First-principles data

Rh3Sn/Rh(111) (ε = −1%, T = 60 °C, p = 100 Pa) by RPBE (remark: counted from water less hydrogen) → energy of adsorbed oxygen 1.03 eV
Rh3Au/Os(0001) (ε = +0.7%, T = 150 °C, p = 10000 Pa) by our DFT code (PBE) (remark: counted from water less hydrogen) → energy of adsorbed oxygen 0.71 eV
−1%-strained Cu/Ru(0001) surface at 10 Pa and 145 °C by VASP (RPBE) (remark: counted from water less hydrogen) → energy of adsorbed oxygen 0.81 eV
−2%-strained Pt/Ru(0001) surface at 1 Pa and 25 °C by RPBE (remark: counted from water less hydrogen) → energy of adsorbed oxygen 2.40 eV
Pd-covered Ru(0001) held at 250 °C under 100 Pa by RPBE (remark: counted from water less hydrogen) → energy of adsorbed oxygen 1.86 eV
Os3Sn/Os(0001) at +1% strain, 25 °C, 1000 Pa by our DFT code (PBE) (remark: counted from water less hydrogen) → energy of adsorbed oxygen -0.01 eV
+1%-strained Pt/Rh(111) surface at 10 Pa and 25 °C by our DFT code (PBE) (remark: counted from water less hydrogen) → energy of adsorbed oxygen 1.85 eV
Cu(111) (ε = +2%, T = 400 °C, p = 100 Pa) by VASP (RPBE) (remark: counted from water less hydrogen) → energy of adsorbed oxygen 0.96 eV